Simulation summary

r2SCAN+rVV10 predicts that MnBr2 [P63mc] has a cell parameter a of 3.844 Å and a unit-cell parameter c of 12.53 Å.

r2SCAN+D3(BJ) gives PtSeTe [P-3m1] a cell parameter a of 3.903 Å and a unit-cell parameter c of 20.43 Å.

r2SCAN predicts that tellurium substituting for gallium (Te<sub>Ga</sub>) in wurtzite gallium phosphide (substitution level 1/18) has a cell parameter a of 3.867 Å, a unit-cell parameter c of 6.412 Å, an average distance from the dopant site to its 4 nearest neighbors of 2.693 Å and a change in cell volume per atom of 2.573 %.

PBEsol gives bismuth substituting for antimony (Bi<sub>Sb</sub>) in SrAuSbTe<sub>3</sub> [P2<sub>1</sub>/m] (substitution level 1/4) a cell parameter a of 8.789 Å, a unit-cell parameter b of 4.392 Å, a unit-cell parameter c of 9.661 Å, an average distance from the dopant site to its 6 nearest neighbors of 3.107 Å and a change in cell volume per atom of 0.757 %.